Calculated properties

- Co3NiSi8 (cobalt nickel silicide) (Pmmm): DFT-PBEsol cell length a 3.771 Å, b lattice parameter 5.348 Å, lattice parameter c 7.532 Å
- Mg3HgGe2Se8 (C2): WC (remark: doubtful: it includes the strain energy of another functional's geometry) mixing enthalpy with respect to I-4 Hg2GeSe4 and I-4 Mg2GeSe4 -0.848 meV per atom
- B2 ZnAu (Pm-3m), neutral Zn-on-Au antisite, 32-atom cell, Au-rich: DFT-r2SCAN ΔE_f 0.93 eV
- SrBi2O6 (strontium bismuth oxide) (P-31m), (11-20) face, 8.4 Å thick layer: DFT-PBEsol ionisation energy 6.94 eV
- Al2Ge2O7 (C2/c), (001) surface, 13.7 Å film: DFT-PBEsol surface energy per unit area 1.23 J/m^2
- Li (metallic lithium) (Fm-3m), (001) face, 17.2 Å thick layer: DFT (LDA) vacuum work function 2.60 eV [lab value: Li (bcc, Im-3m): work function = 2.93 eV (298 K)]
- intermetallic AgPtAu (C2/c): PET-OMat-S (machine-learned potential) cell volume per atom 17.0 Å³/atom
- Pb3HgSeTe3(010) surface (Amm2), 12.1 Å thick layer: DFT-PBEsol conduction band minimum below the vacuum level 3.88 eV
- InGa2P2As (Cm), neutral V_In, supercell size: 36 atoms: LAK calculated largest E_g near the Fermi energy 1.739 eV, calculated energy gap between occupied and unoccupied states 0.000 eV
- Mo3CrN4 (P-6m2): DFT-PBE (remark: doubtful) enthalpy of formation -0.39 eV/atom
- Ca2NH (P-3m1): DFT-PBEsol enthalpy of formation -0.82 eV/atom
- A15 Mo3Ga (Pm-3n), Pb substituting for Ga, 1 in 8: DFT-PBE N(E) within ~0.4 eV of E_F 0.489 states/eV per atom